Simulation summary

The (1 0 0) face of Hf3TiC4 (space group Pm-3m) was studied in RPBE (remark: on the HfTiC2 side of (100), next to C, Hf and Ti), where its energy of N2's fragments side by side in RPBE equals -0.19 eV.
Within RPBE, the (10-10) face of Hf3SnN2 (space group P63/mmc) (remark: on (10−10), next to Hf) is found to have an energy of N2's fragments side by side in RPBE of -0.55 eV.
The (10-10) face of Ni3Sn-type Mn3Sn was studied in RPBE (remark: on the first side of (10−10), next to Mn and Sn), where its energy of N2's fragments side by side in RPBE equals -0.62 eV.
The (0 1 0) face of MgTi4N5 (space group Immm) was studied in RPBE (remark: on (010), next to N and Ti), where its energy of N2's fragments side by side in RPBE equals 2.45 eV.
Within RPBE, the (2 1 0) face of ScPdP (space group Pnma) (remark: on (210), next to P, Pd and Sc) is found to have an energy of N2's fragments side by side in RPBE of 1.87 eV.
The (001) surface of VW2MnB4 (space group Pmm2) was studied in RPBE (remark: on the second side of (001), next to B and W), where its energy of N2's fragments side by side in RPBE equals -0.32 eV.
The (1 0 3) face of LaCu2Ge2 (space group I4/mmm) was studied in RPBE (remark: on (103), next to Cu, Ge and La), where its energy of N2's fragments side by side in RPBE equals 1.32 eV.
The (101) surface of Cr3NiP4 (space group Pm) was studied in RPBE (remark: on the second side of (101), next to Cr), where its energy of N2's fragments side by side in RPBE equals -0.38 eV.
The (1 0 1) face of Pr3CuSi2 (space group Pnma) was studied in RPBE (remark: on (101), next to Cu and Pr), where its energy of N2's fragments side by side in RPBE equals -2.81 eV.
The (001) surface of Ti2AlGe3 (space group Amm2) was studied in RPBE (remark: on the second side of (001), next to Al, Ge and Ti), where its energy of N2's fragments side by side in RPBE equals -0.24 eV.
Within RPBE, the (10-10) face of Ti2InN MAX phase (remark: on (10−10), next to In and Ti) is found to have an energy of N2's fragments side by side in RPBE of -1.69 eV.